Calculated properties

crystal	symmetry	system	method	remark	result
the reaction H2* + Cl* → HCl* + H* on Si-terminated TaSi2(10-12) precovered with 9.2 Cl per nm²	-	1.53 nm² cell	RPBE//rev-vdW-DF2	the layer has a lower arrangement that the search missed; the surface itself rearranges; may include a further rebuilding of the surface; the layer is metastable	difference in gas-referenced transition-state energy between the covered and clean surfaces (covered − clean) 1.81 eV
TaAl3	I4/mmm, #139	D022 structure, under a constant hydrostatic pressure of 8 GPa, in tension along [100], other stresses relaxed, stress and strain counted from the hydrostatic state	RPBE	not checked against measurements; in r2SCAN an instability sets in before the peak	ideal tensile strength (ITS, first local maximum in true stress) 22.6 GPa; nominal tensile strain at the stress maximum 13.3 %
amorphous Ga-Zn oxide (Ga:Zn = 1:1)	-	O atom (of a hydroxyl; neighbours Ga at 1.85 Å (which has 4 O), Zn at 1.97 Å (4 O); H at 0.984 Å; 0.98 Å from the defect) at interstitial H (charge +1; as a hydroxyl; nearest metals Ga at 2.4 Å, Zn at 2.5 Å, Ga at 2.6 Å, Zn at 3.1 Å and Zn at 3.1 Å), 1 eV broadening, energy scale calibrated to ZnO's measured peak	LAK with a full core hole on r²SCAN geometries	such values missed their lab check; a learned potential made the glass; includes a lasting rearrangement of the glass	O K-edge onset energy (σ = 0.25 Mb) 533.81 eV; O K-edge XAS intensity-weighted average energy (IWAE, 528–548 eV) 539.68 eV; position of the only O K-edge absorption peak 538.8 eV
HfSi2	Cmcm, #63	unsupported nanowire of diameter 1.48 nm with its axis along [100], made, 39 atoms per repeat, as Hf13Si26	r²SCAN	-	proportion of bulk bonds up to 3.23 Å long missing from the unrelaxed as-cut structure 17 %; fraction of undercoordinated atoms in the ideal bulk-cut structure 49 %
MoOCl3(ads) → MoOCl2(ads) + Cl(ads) on Mo(110) at a Si precoverage of 10.7 nm⁻²	-	1.12 nm² cell	r²SCAN+rVV10//rev-vdW-DF2	the same calculation in rev-vdW-DF2 missed its lab check on clean surfaces' barriers	E_TS relative to the gas-phase reactant -2.47 eV; difference in gas-referenced transition-state energy between the covered and clean surfaces (covered − clean) 3.10 eV
α-Al2O3	R-3c, #167	H_i-Ca_Al, in its lowest form at each charge	r²SCAN	not checked against measurements	relaxation volume in charge state 0 14.8 Å^3; strain derivative of the formation energy in charge state 0 under tensile biaxial strain in the (001) plane -409 meV/%; rate of change of the formation energy with uniaxial-stress tensile strain along [100], q = 0, lowest value over orientations -157 meV/%; highest slope of formation energy vs. tensile strain among defect orientations, uniaxial stress along [100], charge 0 -123 meV/%
near-interface O vacancy in HfO2/Si(001)	-	1.0 Å into the amorphous HfO2 from interface 2, the lower (001) face of Si against HfO2, total charge 0, reaction: the O vacancy + H2 → 2 H on its cations	HSE	one path at one site in one model; the H2 is bound to the site; may include a change elsewhere in the stack; not checked against measurements	ΔE_IS vs. neutral site + H2(g) 0.68 eV; TS energy referenced to the separated reactants, neutral site and gas-phase H2 0.76 eV; final-state energy relative to the isolated neutral site and gas-phase H2 -0.59 eV
atomic nitrogen adsorbed on the Ir(111) surface at a cyclopentadienyl precoverage of 1.9 nm⁻²	-	1.61 nm² cell	rev-vdW-DF2	the layer has a lower arrangement that the search missed	smallest bond length between N of the adsorbate and Ir of the surface 1.96 angstrom
B3 AlAs	-	Cr_Al defect, charge -1, 4 unpaired electrons	HSE	from a small supercell, whose images affect the defect strongly; the force constants are rough	smallest eigenvalue of the on-site force-constant matrix of Cr 6.5 eV/Å²; on-site IFC of Cr (intermediate axis) 8.8 eV/Å²; on-site IFC of Cr (stiffest axis) 9.2 eV/Å²
bare GaN(10-10)	-	band of the antisymmetric Si-C stretch of CH3 bonded to Si (mixed with the rock of CH3 bonded to Si; the lower in wavenumber of 2 such; one mode per cell) at the reacting site after the step SiMe3(NMe2) → SiMe3* + NMe2*, 1.0 nm² cell	rev-vdW-DF2	the product may have lower forms	average length of the stretching bonds 1.892 angstrom
AlN(10-10) with coadsorbed NH2 and H, one on each first-layer Al and N atom, respectively	-	C atom (bonded to 3 H and Al; C-Al 2.00 Å; one of 2 alike) of intact adsorbed AlMe3, coverage 1.08 per nm²	r²SCAN on r²SCAN+rVV10 geometries	-	Q_Bader of C (ground state) -0.63 e; C Bader charge (core-hole state, incl. hole charge) -1.32 e; number of electrons gained by the adsorbate on core-hole formation from Bader analysis, which overestimates the charge transfer 0.10
N on O's site near the interface of amorphous Al2O3 on amorphous InGaZnO4	-	2.7 Å into the amorphous InGaZnO4 from interface 2, at a site bonded to 1 Ga + 2 In + 1 Zn	HSE	one site in one model; a metastable level; the glass itself may hold the carrier; includes a wider rearrangement of the stack; this method missed its lab check; includes rebonding	vertical trap level E_T − E_V(a-InGaZnO4) for charge +2 → +1 3.45 eV; E_relax after vertical transition (+2 → +1) 1.35 eV; vertical trap level E_T − E_V(a-InGaZnO4) for charge +1 → +2 0.50 eV; E_relax after vertical transition (+1 → +2) 1.61 eV; ΔQ (+2/+1) 13.3 amu^½ Å
hydroxylated α-cristobalite SiO2(101) (4.9 OH/nm², as single silanols) with 4.9 HCl/nm² added	-	recoil ejection of HCl from the surface, kick along the outward normal to the group HCl as a whole, which has no covalent bonds to the surface and whose H lies 0.34 Å below the highest atom, 1.63 nm² cell at 0 K, one trajectory after a recoil of 0.6858 eV	r²SCAN molecular dynamics	-	Δr_max of the slab atoms as the ejected HCl comes clear 0.87 angstrom
polar orthorhombic (Pca21) HfO2 with Ho on 6.25% of the cation sites and compensating vacancies on 1.56% of the O sites	-	stress-free, one quasi-random Hf30Ho2O63 cell, uniform polarization reversal with oxygen crossing the cation planes, through Pbcm	r²SCAN+rVV10	4f levels left out	saddle-point volume per cation site 32.75 Å^3; computed energy gap (at the transition state) 3.74 eV
gaseous Hf(vinyl)4	-	name: tetravinylhafnium	binary-encounter-Bethe (BEB) theory on G0W0 levels//ωB97X-D3(BJ)	not checked against measurements	total cross section for ionization by electron impact at 10 eV 0.160 Å²; total cross section for ionization by electron impact at 12 eV 2.24 Å²; total cross section for ionization by electron impact at 15 eV 5.69 Å²; total cross section for ionization by electron impact at 20 eV 11.7 Å²; total cross section for ionization by electron impact at 30 eV 19.9 Å²; total cross section for ionization by electron impact at 50 eV 26.0 Å²
rutile SnO2	P42/mnm, #136	Mg_Sn defect	DD-RSH-CAM	this charge state isn't settled	magnitude of the Mg displacement from its lattice site for defect charge +1 0.19 angstrom; nearest-neighbour Mg–O distance, charge state 0 2.08 angstrom; magnitude of the Mg displacement from its lattice site for defect charge 0 0.02 angstrom
clean InP(110) surface after uptake of 2.7 F atoms/nm²	-	1.47 nm² cell	r²SCAN+rVV10	a rebuilt layer, which a real surface needn't reach	mean Bader charge of lifted surface In bonded to 2 F from the added atoms, before modification 0.87 e; average Bader charge after modification on lifted surface In bonded to 2 added F 1.47 e; average length of the intact In–P back bonds before surface modification (lifted surface In bonded to 2 added F) 2.509 angstrom; average length of the intact In–P back bonds after surface modification (lifted surface In bonded to 2 added F) 2.578 angstrom
first intermediate in the aqueous cleavage of the Si-O bond of SiF3-OAl(OH)2(H2O) (a cluster model of a silicate of Al) by HF	-	3 further explicit waters, etchant at 1 mol/L, associative path; at this point: adduct	B3LYP-D4/C-PCM	-	d(Si–O) for the bond to the leaving group 1.595 angstrom
TiO2 in the rutile structure with Ga on 1 of the Ti sites and Cl on 1 of the O sites in 16 formula units	-	lowest arrangement found, stress-free, space group Cm, the ideal rutile cell's axes a ≤ b	DFT-LDA	not checked against measurements; the rutile cell can't hold a distortion that may lower it; undoped rutile TiO2 comes out much too soft; includes local shifts around the defects	average Ti polar off-centering along a 0.060 angstrom; average b-axis polar displacement of titanium atoms 0.060 angstrom; average c-axis polar displacement of titanium atoms 0.013 angstrom
cubic Y2O3	Ia-3, #206	N_O-Hf_Y, charge +1, spin 1/2, on the Y site with 6 O at a mean 2.28 Å, about C1 symmetry, nucleus: Hf with 5 O at 2.10 to 2.18 Å and 1 N at 2.14 Å, part of the defect, 2.14 Å from the atom with the most spin	HSE	-	atomic spin population (Voronoi partitioning) -0.016 electrons; net s-electron spin within the atom's projector augmented-wave sphere -0.001 electrons; p contribution to the site's PAW-sphere spin magnetisation -0.001 electrons; d-orbital spin population in the atom's PAW sphere -0.016 electrons
hydroxylated monoclinic HfO2(-111), with 2.3 terminal OH and 2.3 bridging OH per nm²	-	reaction O-H* + WCl5 → O-WCl4* + HCl (first ligand exchange), 1.31 nm² cell	transition-state theory on RPBE//r²SCAN+rVV10	r2SCAN+rVV10 missed its lab check on barriers; a higher saddle may lie on the way; other bonds change too	log10 k_ads→TS (k in s⁻¹) at 100 °C -6.1; log10 k_ads→TS (k in s⁻¹) at 200 °C -2.0; log10 k_ads→TS (k in s⁻¹) at 300 °C 0.7; log10 k_ads→TS (k in s⁻¹) at 400 °C 2.6
untwisted (0°) bilayer GaSe under in-plane interlayer translation from AbbA BccB to AbbA CaaC	-	at +4% biaxial strain, sites lettered from the bottom, anions in capitals	DFT-LDA	not checked against measurements; the LDA lacks long-range dispersion	interlayer binding energy E_b 9.91 meV Å⁻²
H-Ge(111) surface with each top Ge atom singly terminated	-	etch step (*Ge)SiCl3 + HCl(g) → *GeH + SiCl4(g) (HCl breaking the last Si-Ge back bond), 1.25 nm² cell	RPBE//r²SCAN+rVV10	not checked against measurements	ΔE_ads prior to reaction (< 0 when bound) 0.08 eV; net energy change from isolated reactants to isolated products -0.77 eV; reaction energy from separated reactants to adsorbed products -0.63 eV; desorption energy of the gas-phase product -0.15 eV
clean (110) surface of InAs	-	neutral Bi atom on As's site, 1.57 nm² cell	HSE06-D3(BJ)//r²SCAN+rVV10	r2SCAN+rVV10 missed its lab check	segregation energy from the sixth atomic layer to the top atomic layer, negative if favourable -0.63 eV; segregation energy from the 6th to the 2nd atomic layer, negative if favorable -0.07 eV; total-energy difference E_3rd layer − E_6th layer -0.11 eV; ΔE(6→4), negative when favorable -0.02 eV